Compound & Space group & Theory & Result \\
\hline
Cr6CN2 & P-31m & DFT (r2SCAN) & number of electrons in occupied 3d states per Cr atom 4.8; Cr 3d-band center vs. EF (occupied states) -2.38 eV; number of electrons in occupied 2p states per C atom 3.4; C 2p-band center vs. EF (occupied states) -4.75 eV; number of electrons in occupied 2p states per N atom 4.1; N 2p-band center vs. EF (occupied states) -6.17 eV \\
Mn2SrRaO6 & P6_3/mmc & hybrid DFT (HSE06) & max abs(m) in Mn atomic spheres 2.61 Bohr magnetons \\
AuPdO2 & P6_3/mmc & DFT (r2SCAN) & DOS at EF with SOC 0.36 per eV per atom \\
NpNaRb2Cl6 & P2_1/c & r²SCAN+rVV10 & theoretical smallest valence-to-conduction band separation at the same k-point 1.90 eV; theoretical energy gap including spin-orbit interaction 1.75 eV \\
Pb6MoO12B2 & Cmcm & hybrid DFT (HSE06) & theoretical smallest valence-to-conduction band separation at the same k-point 3.00 eV; theoretical energy gap including spin-orbit interaction 2.91 eV; theoretical lowest direct bandgap including spin-orbit interaction 2.91 eV \\
AuPd6Mo & P4/mmm & DFT (r2SCAN) & magnitude of the Mo spin magnetic moment with spin-orbit coupling 0.22 Bohr magnetons \\
TaCdLaBaO6 & Cm & DFT (r2SCAN) & valence-band separation Ev1 − Ev2 0.07 eV \\
Y2GeCl8 & C2/m & r²SCAN+rVV10 & CB effective mass mn* within the layers 1.1 mₑ; density of states effective mass for electrons 1.2 mₑ; Nc at 300 K 3.4e+19 cm^-3; energy separation to the next conduction band 0.15 eV; hole effective mass mp* 3.1 mₑ; in-plane effective mass of holes 2.5 mₑ \\
Ag2InBSe4 & I-4 & DFT (r2SCAN) & density of states effective mass for electrons 0.12 mₑ; Nc at 300 K 1e+18 cm^-3; energy separation to the next conduction band 1.58 eV; hole effective mass mp* 0.85 mₑ; hole density-of-states effective mass 2.1 mₑ; effective density of states in the valence band at 300 K 7.4e+19 cm^-3 \\
Ga2Pt2Rh & P-3m1 & DFT (r2SCAN) & shortest Pt–Ga bond length 2.51 Å; shortest Rh–Ga bond length 2.57 Å \\
CaPd12Bi3 & P4/mmm & DFT (r2SCAN) & real part of the dielectric constant at a wavelength of 633 nm -3.4; imaginary part of the relative permittivity at 633 nm 35 \\
BiCa3P & Pm-3m & r²SCAN+rVV10 shifted to the HSE06 gap & long-wavelength index of refraction 3.50; high-frequency dielectric constant 12.3; 589 nm refractive index 3.68; threshold energy for direct absorption of 1 per micrometer 0.73 eV; theoretical blueshift of the absorption onset from the bandgap 0.11 eV; threshold energy for direct absorption of 10 per micrometer 1.32 eV \\